Ga4PSb3 (space group Cm)
functional: CHGNet 0.3.0 (machine-learned potential)
remark: without LO-TO splitting
highest Γ-point phonon frequency: 256 cm-1

Sr2AuSb (space group P4/mmm)
functional: DFT-r2SCAN
calculated band gap: 0.00 eV

Co2NbTi8V (space group I4/mmm), +1% biaxial strain in the (001) plane
functional: DFT-PBEsol
strain along the (001) plane normal: -1.148 %

CdHgS4Zn2 (space group Cm), at 2 GPa
functional: SevenNet-0 (machine-learned potential)
remark: without LO-TO splitting
highest Γ-point phonon frequency: 295 cm-1

Ba2WO5 (space group C2/c)
functional: DFT-PBEsol
electron effective mass: 0.77 mₑ

CoMn8 (space group I4/mmm)
functional: DFT-PBEsol
remark: not the ground state; doubtful
crystal density: 8.939 g/cm^3
mean nearest-neighbour (NN) spacing: 2.422 Å
length of lattice vector a: 7.327 Å
unit cell dimension c: 3.449 Å
mean bond length between the Mn site and its 12 nearest neighbours: 2.443 Å

AlC2Mo2Nb (space group P63/mmc)
functional: DFT (LDA)
remark: doubtful: it includes the strain energy of another functional's geometry
formation energy from the elements: -0.36 eV atom⁻¹

Al2Ge2O8Sr (space group P-3)
functional: HSE06+BSE
binding energy of the lowest Q = 0 exciton: 0.940 eV
first bright exciton energy EX: 4.910 eV
index of refraction n at a wavelength of 589 nm accounting for electron-hole attraction: 1.701

Ba2HfO6Ta (space group Fm-3m)
functional: SevenNet-0 (machine-learned potential)
atomic volume: 14.5 Å³ per atom

STeTi (space group R-3m)
functional: r²SCAN+D3(BJ)
D(E) averaged from about 0.2 eV below to about 0.2 eV above EF: 0.366 states/eV per atom

CdHgMgS3 (space group P-4m2)
functional: DD-r²SCANH
calculated smallest valence-to-conduction band gap at the same k-point: 2.424 eV

wurtzite-kesterite Cu2S4SiZn, +1.5% biaxial strain in the (001) plane
functional: DFT-r2SCAN
calculated band gap: 2.01 eV
experiment: unstrained Cu2S4SiZn (orthorhombic, wurtzite-derived, Pmn21): band gap 3.04 eV

CdMgO3Zn (space group P3m1), at 5 GPa
functional: PET-MAD-S 1.6 (machine-learned potential)
Tr(κL)/3 at 300 K: 15.91 W/(m·K)
κL perpendicular to c at 300 K: 20.52 W/(m·K)
c-axis lattice thermal conductivity at 300 K: 6.708 W/(m·K)
average κL at 300 K (isotopically pure): 16.87 W/(m·K)

Ag4Zn (space group Immm)
functional: DFT-PBEsol
bulk modulus B0: 117 GPa

AgCRuY2 (space group P4/mmm)
functional: HISS
calculated band gap: 0.00 eV

Br4CdCl2IrRb (space group C2)
functional: DFT-HSE06
atomic volume: 33.5 Å³ per atom

MgAgCl3 (space group R-3)
functional: PET-MAD-S 1.6 (machine-learned potential)
formation energy from the elements: -1.54 eV atom⁻¹

STe2Zn3 (space group Cmc21)
functional: HISS
calculated smallest valence-to-conduction band gap at the same k-point: 2.969 eV

HgNi2Sc3 (space group P4/mmm)
functional: BLYP
remark: without LO-TO splitting
highest Γ-point phonon frequency: 251 cm-1

Ca2Ga2Se5 (space group P-3m1), on the lattice of Ca2Al2Se5
functional: M06-SX
calculated smallest valence-to-conduction band gap at the same k-point: 1.206 eV

Pb4Cd2S3Se3 (space group C2/m), +1.5% uniaxial strain along [010]
functional: DFT-PBEsol
atomic volume: 25.1 Å³ per atom

Na2ZnSiTe4 (space group I-4)
functional: MS0
direction-averaged hole mass mh (harmonic mean): 0.484 mₑ

CdF4Sr (space group I41/a)
functional: DFT-PBEsol
electron effective mass: 0.52 mₑ

Fe2BiSbO8 (space group Immm), +2.4% uniaxial strain along [100]
functional: DFT-PBEsol
lowest ω_opt(Γ) (< 0 if imaginary): 23.81 cm-1

ordered HgSe0.25Te0.75 (space group I-42m)
functional: DFT-r2SCAN
remark: without LO-TO splitting
highest Γ-point phonon frequency: 153 cm-1

CK4N4Si (space group C2/m)
functional: r²SCAN+SOC
remark: doubtful: it includes the strain energy of another functional's geometry
formation energy from the elements: -0.40 eV atom⁻¹

BiCa3H3Sb2Zn3 (space group R3)
functional: DFT-r2SCAN
atomic volume: 20.0 Å³ per atom

O8Si3Ti (space group Cmmm)
functional: rigid-ion Morse (force field)
atomic volume: 8.9 Å³ per atom

S2Te2TiW (space group P-6m2)
functional: HLE17
largest local magnetic moment (spin contribution): 0.204 μ_B

F6PdSr (space group Fm-3m)
functional: HSEsol
remark: doubtful
direction-averaged hole mass mh (harmonic mean): 5.385 mₑ

La8AgAuAl2 (space group I4/mmm), +1.5% shear strain between [100] and [001]
functional: DFT-r2SCAN
remark: without LO-TO splitting
highest Γ-point phonon frequency: 220 cm-1

As2Mg (space group I4122), at 2 GPa
functional: DD-RSH-CAM
calculated band gap: 1.46 eV